We ran r2SCAN+rVV10 on Y substituting for Ba in BaSc2ZrO6 [Pmn21] (1 in 4) (remark: doubtful: it includes the strain energy of another functional's geometry) and found that its substitution energy is 0.17 eV.
We ran hybrid DFT (HSE06) on W replacing Al in CsCl-type RuAl (1 in every 16 substituted) and found that its substitution energy is -0.21 eV.
When Zr replacing Pd (site 1 of 2) in alpha-NbPd<sub>3</sub> (1 in every 27 substituted) is calculated with r2SCAN+SOC, the substitution energy is 0.56 eV.
We ran optB88-vdW on Zr replacing Ta (site 1 of 2) in 6R-TaSe<sub>2</sub> [R3m] (1 in every 8 substituted) (remark: doubtful: it includes the strain energy of another functional's geometry) and found that its substitution energy is -1.58 eV.
When Se substituting for As (site 2 of 3) in In4Al3P4As3 [Cm] (1 in 9) is calculated with DFT (r2SCAN), the substitution energy is 0.50 eV.
When P substituting for Se (site 3 of 4) in Ga8Te3Se4S [P1] (1 in 8) is calculated with MACE-MPA-0+D3(BJ) (machine-learned potential), the substitution energy is 1.20 eV.
When Pb substituting for As (site 1 of 3) in Y2IrNi3As4 [P-4m2] (1 in 16) is calculated with SCAN+rVV10 (remark: doubtful: it includes the strain energy of another functional's geometry), the substitution energy is 1.98 eV.
When Hg replacing Ag in chalcopyrite AgGaS<sub>2</sub> [I-42d] (1 in every 8 substituted) is calculated with optB88-vdW (remark: doubtful: it includes the strain energy of another functional's geometry), the substitution energy is 0.82 eV.
We ran DFT (PBEsol) on Si replacing Al in D0c Pt<sub>3</sub>Al (1 in every 8 substituted) and found that its substitution energy is 0.76 eV.
When Sn replacing Ga in Sc<sub>2</sub>Ru<sub>4</sub>GaAl [P4/mmm] (1 in every 4 substituted) is calculated with hybrid DFT (HSE06), the substitution energy is -0.28 eV.
When Ag replacing Cd (site 2 of 2) in Cd<sub>2</sub>AlBiO<sub>6</sub> [R3] (1 in every 8 substituted) is calculated with PET-OMat-S (machine-learned potential), the substitution energy is 2.73 eV.
When Au_Ni in BaNiO2 [Cmcm] (1 in 8) is calculated with DFT (PBEsol) (remark: doubtful), the substitution energy is 2.55 eV.
When Li replacing Cu (4-fold site) in Ba<sub>2</sub>MgCu<sub>3</sub>Sb<sub>4</sub> [C222] (1 in every 9 substituted) is calculated with DFT (PBEsol), the substitution energy is -1.16 eV.
When Sb replacing S (site 1 of 4) in 6R-TaS<sub>2</sub> (1 in every 16 substituted) is calculated with HSE06+D3(BJ) (remark: doubtful: the cells may differ in a second way, such as a distortion that only some of them made, so their differences needn't come from the stated change), the substitution energy is 2.15 eV.
We ran DFT (PBEsol) on Fe replacing vanadium (next to 3 Ge and 7 Si) in V<sub>2</sub>Mo<sub>2</sub>Ge<sub>3</sub>Si<sub>5</sub> [Amm2] (1 in every 6 substituted) and found that its substitution energy is 0.86 eV.
When Fe replacing Pt (site 3 of 3) in TiVPt<sub>3</sub>Si<sub>5</sub> [P3m1] (1 in every 9 substituted) is calculated with DFT (r2SCAN), the substitution energy is 0.40 eV.
When Ge substituting for In in ScIn2Hf4N7 [C2/m] (1 in 4) is calculated with vdW-DF2 (remark: doubtful: it includes the strain energy of another functional's geometry), the substitution energy is -0.50 eV.
We ran DFT (r2SCAN) on Sb replacing Bi in Nb<sub>5</sub>Bi [C2/m] (1 in every 4 substituted) and found that its substitution energy is -1.11 eV.
We ran r2SCAN+SOC on In replacing vanadium in CsCl-type VRu (1 in every 16 substituted) (remark: doubtful: it includes the strain energy of another functional's geometry) and found that its substitution energy is 0.17 eV.
When N substituting for O (next to 1 Hf, 2 La and 1 Sr) in SrLa2HfO6 [R3] (1 in 18) is calculated with DFT (r2SCAN), the substitution energy is 5.53 eV.
We ran DFT (r2SCAN) on Si replacing P (site 5 of 7) in Ga<sub>2</sub>Al<sub>5</sub>P<sub>7</sub> [R3m] (1 in every 21 substituted) and found that its substitution energy is 3.00 eV.
We ran mBEEF on Sc replacing Al in A15 Mo<sub>3</sub>Al (1 in every 8 substituted) and found that its substitution energy is 2.06 eV.
We ran r2SCAN+SOC on Si replacing Ge in La<sub>3</sub>GeSe<sub>2</sub> [C2/m] (1 in every 5 substituted) (remark: doubtful: it includes the strain energy of another functional's geometry) and found that its substitution energy is 0.47 eV.
We ran PET-OMat-S (machine-learned potential) on W replacing Pd (site 2 of 2) in Ni3Ti-type TiPd<sub>3</sub> (1 in every 36 substituted) and found that its substitution energy is 2.12 eV.
When Mg substituting for Sn in Ca3CoIn3Sn2 [P-62m] (1 in 6) is calculated with PET-OMat-S (machine-learned potential), the substitution energy is 0.79 eV.
When Rh replacing Ta in rock-salt TaC [Fm-3m] (1 in every 16 substituted) is calculated with DFT (PBEsol) (remark: doubtful), the substitution energy is 4.21 eV.
We ran DFT (r2SCAN) on Ga substituting for Zn (site 2 of 2) in CaAu6Zn6 [C2/m] (1 in 12) and found that its substitution energy is 0.20 eV.
We ran MACE-MPA-0 (machine-learned potential) on Pb replacing Sn (3-fold site) in AgTlSn<sub>2</sub>Cl<sub>6</sub> [P1] (1 in every 6 substituted) and found that its substitution energy is -0.30 eV.
When Nb replacing Pt in tetragonal PtS (1 in every 16 substituted) is calculated with DFT (r2SCAN), the substitution energy is 0.79 eV.
We ran r2SCAN+D3(BJ) on Al replacing Ge (next to 6 Se) in Sn<sub>2</sub>Ge<sub>2</sub>SSe<sub>7</sub> [P1] (1 in every 4 substituted) and found that its substitution energy is -1.36 eV.
When Ag replacing Zn (site 1 of 3) in ZnSe [R3m] (1 in every 12 substituted) is calculated with DFT (r2SCAN), the substitution energy is 2.16 eV.
We ran SevenNet-0 (machine-learned potential) on Lu replacing Y (next to 2 Ir and 4 Te) in Y<sub>4</sub>IrTe<sub>3</sub> [Cmmm] (1 in every 16 substituted) and found that its substitution energy is 0.12 eV.